Calculated properties

* a-SiO2 (4.1 OH/nm²), band of the antisymmetric deformation of CH3 bonded to C (mixed with the scissor of CH2 bonded to C and N; 3 modes per cell) at the reacting site after the step O-H* + (O)2Hf(NEtMe)2* → (O)3Hf(NEtMe)* + HNEtMe (earlier: Hf(NEtMe)4 binds at O-H and loses NEtMe as HNEtMe, then the grafted group loses NEtMe as HNEtMe to another O-H), 1.5 nm² per periodic cell: DFT-PBEsol (remark: not checked against measurements; one small patch, and a learned potential made the glass; the product may have lower forms; rough, from few k-points) infrared intensity (per cell, summed over both in-plane directions) 11 km/mol